Computed values

DFT-HSE06 gives CsSi₂BO₆ (space group I4₁/acd) a calculated Eg^dir of 7.17 eV and a calculated Eg (with SOC) of 7.17 eV.